First-principles data

We ran r2SCAN+rVV10 on bis(2,4-dimethylpentadienyl)ruthenium adsorbed on a full inhibitor layer of acetic acid (bound by AcOH → C2H3O2* + ½ H2; 7.6 per nm²), less one molecule per cell, on pristine Ru(0001) (simulation cell cross-section 1.57 nm²) (remark: not checked against measurements) and found that its ΔE_ads for the molecularly adsorbed state (negative = stable) is -0.60 eV.
We ran optB88-vdW//r2SCAN+rVV10 on (benzene)(1,3-cyclohexadiene)ruthenium adsorbed on a full inhibitor layer of acetic acid (bound by AcOH → C2H3O2* + ½ H2; 5.6 per nm²), less one molecule per cell, on clean TiN(100) (simulation cell cross-section 1.78 nm²) (remark: not checked against measurements; its electronic state is in doubt) and found that its ΔE_ads for the molecularly adsorbed state (negative = stable) is -1.23 eV.
When MoCl5 adsorbed on a full inhibitor layer of aniline (bound by aniline + OH* → C6H6N* + H2O; 4.5 per nm²) on amorphous Al₂O₃ with 7.2 OH/nm² (simulation cell cross-section 1.11 nm²) is calculated with r2SCAN+rVV10 (remark: not checked against measurements; one patch of a glass that a learned potential made; the slab has a lower form), the ΔE_ads for the molecularly adsorbed state (negative = stable) is -0.64 eV.
We ran optB88-vdW//r2SCAN+rVV10 on tetrakis(dimethylamido)hafnium adsorbed on a full inhibitor layer of aniline (bound by aniline + OH* → C6H6N* + H2O; 4.2 per nm²) on amorphous HfO₂ with 6.7 OH/nm² (simulation cell cross-section 1.19 nm²) (remark: not checked against measurements; one patch of a glass that a learned potential made) and found that its ΔE_ads for the molecularly adsorbed state (negative = stable) is -0.97 eV.